First-principles data

- the reaction CHCCH* → CHC* + CH* on Rh(211): rev-vdW-DF2 (remark: DFT didn't follow the whole path) breaking C–C bond length in the transition state 1.87 angstrom, rigid-slab imaginary frequency at the first-order saddle point, given as a positive number 163 cm⁻¹, q$_{Bader}$(ads) at the TS -0.66 e, change in forward activation energy on including zero-point energy -0.06 eV
- the reaction CH3CH* → CH3* + CH* on Si-terminated hexagonal MoSi2(10-11): rev-vdW-DF2 breaking C–C bond length in the transition state 2.06 angstrom, rigid-slab imaginary frequency at the first-order saddle point, given as a positive number 500 cm⁻¹, q$_{Bader}$(ads) at the TS -1.36 e, change in forward activation energy on including zero-point energy -0.10 eV
- the reaction chain-C6* → 2 CCC* on Ru(10-15), chain-C6: a chain of bare carbon atoms: rev-vdW-DF2 breaking C–C bond length in the transition state 1.99 angstrom, rigid-slab imaginary frequency at the first-order saddle point, given as a positive number 469 cm⁻¹, q$_{Bader}$(ads) at the TS -1.93 e, change in forward activation energy on including zero-point energy -0.07 eV
- CCN* → CN* + C* on Si-terminated Mo$_3$Si(110): rev-vdW-DF2 breaking C–C bond length in the transition state 1.78 angstrom, rigid-slab imaginary frequency at the first-order saddle point, given as a positive number 359 cm⁻¹, q$_{Bader}$(ads) at the TS -1.77 e, change in forward activation energy on including zero-point energy -0.09 eV
- reaction CH2C* → CH2* + C* on Si-terminated ZrSi2(021) (axes c < a < b): rev-vdW-DF2 breaking C–C bond length in the transition state 2.11 angstrom, rigid-slab imaginary frequency at the first-order saddle point, given as a positive number 433 cm⁻¹, q$_{Bader}$(ads) at the TS -2.52 e, change in forward activation energy on including zero-point energy -0.07 eV
- scission of surface-bound CHCHC into surface-bound CHC and CH on the Hf/N termination of HfN(100): rev-vdW-DF2 (remark: the program warned about an electronic state) breaking C–C bond length in the transition state 2.03 angstrom, rigid-slab imaginary frequency at the first-order saddle point, given as a positive number 506 cm⁻¹, q$_{Bader}$(ads) at the TS -1.46 e, change in forward activation energy on including zero-point energy -0.11 eV
- reaction iPr-dad* → 2 CH3CH(CH3)NCH* on Al/Co-terminated CoAl(110), iPr-dad: 1,4-diisopropyl-1,4-diazabutadiene: rev-vdW-DF2 breaking C–C bond length in the transition state 1.79 angstrom, rigid-slab imaginary frequency at the first-order saddle point, given as a positive number 512 cm⁻¹, q$_{Bader}$(ads) at the TS -1.76 e, change in forward activation energy on including zero-point energy -0.05 eV
- breakdown of CCHCH(O)CCC already adsorbed on molybdenum (110) into CCCCHO* and CHC*: rev-vdW-DF2 breaking C–C bond length in the transition state 1.96 angstrom, rigid-slab imaginary frequency at the first-order saddle point, given as a positive number 266 cm⁻¹, q$_{Bader}$(ads) at the TS -3.26 e, change in forward activation energy on including zero-point energy -0.06 eV